Calculated properties

r2SCAN+D3(BJ)-ATM+SOC predicts that a (010) slab of Sc6Ge2PTe3 in C2/m (5.9 Å film) has a surface energy per unit area of 1.47 J/m².
r2SCAN meta-GGA gives the (100) surface of ScRhCu2 in I4/mmm (7.3 Å film) a surface energy per unit area of 1.89 J/m².
HISS predicts that a (110) slab of FeP4 in C2221 (8.9 Å film) (remark: doubtful: it includes the strain energy of another functional's geometry) has a surface energy per unit area of 1.48 J/m².
HSE06 hybrid DFT predicts that the (11-20) surface of Ga4AlPSb4 in R3m (4.2 Å film) (remark: doubtful: it includes the strain energy of another functional's geometry) has a surface energy per unit area of 0.42 J/m².
HSE06 hybrid DFT gives the (001) surface of LiCrGe2O6 in C2/c (10.2 Å film) a surface energy per unit area of 1.21 J/m².
r2SCAN meta-GGA gives a (110) slab of TiRuCoGe in F-43m (8.4 Å film) (remark: doubtful: it includes the strain energy of another functional's geometry) a surface energy per unit area of 1.96 J/m².
r2SCAN meta-GGA gives the (100) surface of TiAl3N4 in I4/mmm (4.1 Å film) a surface energy per unit area of 1.52 J/m².
GGA-PBEsol predicts that a (100) slab of Ni6GeTe2 in I4mm (3.7 Å film) has a surface energy per unit area of 1.36 J/m².
vdW-DF2 gives the (100) surface of CaRuNiGa2 in I-4m2 (8.3 Å film) (remark: doubtful: it includes the strain energy of another functional's geometry) a surface energy per unit area of 1.11 J/m².
HISS predicts that a (100) slab of V4Al3 in I4/mmm (4.7 Å film) (remark: doubtful: it includes the strain energy of another functional's geometry) has a surface energy per unit area of 2.46 J/m².
PET-OMat-S (machine-learned potential) predicts that a (100) slab of NpAs2 in P4/nmm (7.8 Å film) has a surface energy per unit area of 1.15 J/m².
HSE06 hybrid DFT predicts that a (100) slab of Ta3Ni4 in I4/mmm (4.7 Å film) (remark: doubtful: it includes the strain energy of another functional's geometry) has a surface energy per unit area of 3.16 J/m².
HSE06 hybrid DFT gives a (010) slab of GaAl2P2Sb in Cm (4.0 Å film) a surface energy per unit area of 0.58 J/m².
HSE06 hybrid DFT predicts that the (010) surface of Pd3Ag2Sn in Cmmm (12.3 Å film) (remark: doubtful: it includes the strain energy of another functional's geometry) has a surface energy per unit area of 1.04 J/m².
DFT-LDA gives the (110) surface of MgTiZn2 in Fm-3m (6.7 Å film) (remark: doubtful: it includes the strain energy of another functional's geometry) a surface energy per unit area of 1.47 J/m².
MACE-MPA-0 (machine-learned potential) gives a (110) slab of BaSr2Zn in P4/mmm (5.6 Å film) a surface energy per unit area of 0.32 J/m².
PET-OMAD-S (machine-learned potential) predicts that a (010) slab of InGa3PSb3 in P1 (6.4 Å film) has a surface energy per unit area of 0.49 J/m².
HSE06 hybrid DFT predicts that a (001) slab of HfIn2 in I41/amd (20.1 Å film) (remark: doubtful: it includes the strain energy of another functional's geometry) has a surface energy per unit area of 1.20 J/m².
HSE06 hybrid DFT gives the (11-20) surface of NaSe in P63/mmc (4.7 Å film) a surface energy per unit area of 0.30 J/m².
PET-OMat-S (machine-learned potential) predicts that the (001) surface of CsHg2GaTe4 in I222 (4.7 Å film) has a surface energy per unit area of 0.07 J/m².
PET-MAD-S 1.6 (machine-learned potential) gives a (100) slab of Ba2O in P4/nmm (12.6 Å film) a surface energy per unit area of 0.27 J/m².
r2SCAN+SOC gives the (110) surface of Co2AlSi in P4/mmm (3.8 Å film) (remark: doubtful: it includes the strain energy of another functional's geometry) a surface energy per unit area of 1.94 J/m².
Experiment gives Al (Fm-3m) a mean surface energy of 1.1 J/m² (300 K, approximate). optB86b-vdW predicts that a (110) slab of Al in I4/mmm (4.0 Å film) (remark: doubtful: it includes the strain energy of another functional's geometry) has a surface energy per unit area of 1.16 J/m².
HSE06 hybrid DFT gives a (100) slab of YMn2PN in Cmcm (5.4 Å film) (remark: doubtful: it includes the strain energy of another functional's geometry) a surface energy per unit area of 1.46 J/m².
GGA-PBEsol predicts that a (100) slab of SrPtGa3 in Cmcm (12.6 Å film) has a surface energy per unit area of 1.24 J/m².
r2SCAN meta-GGA predicts that a (100) slab of Sr2In3Bi2 in C2/m (11.2 Å film) (remark: doubtful: it includes the strain energy of another functional's geometry) has a surface energy per unit area of 0.38 J/m².
r2SCAN meta-GGA predicts that a (001) slab of RbNa2AuO2 in Pnnm (10.1 Å film) has a surface energy per unit area of 0.65 J/m².
r2SCAN+D3(BJ)-ATM predicts that a (010) slab of GaAl2PSb2 in Cm (4.2 Å film) has a surface energy per unit area of 0.65 J/m².
PET-OMat-S (machine-learned potential) gives a (110) slab of Mg2Sc3Ni2 in Cmmm (3.6 Å film) a surface energy per unit area of 1.24 J/m².
r2SCAN meta-GGA predicts that the (110) surface of YPdGe2 in P21/m (8.6 Å film) has a surface energy per unit area of 0.93 J/m².
HSE06 hybrid DFT gives the (001) surface of Rb2Te5 in C2/m (10.2 Å film) a surface energy per unit area of 0.13 J/m².
SevenNet-0 (machine-learned potential) predicts that a (100) slab of NbMo2Al8 in C2/m (13.6 Å film) has a surface energy per unit area of 1.49 J/m².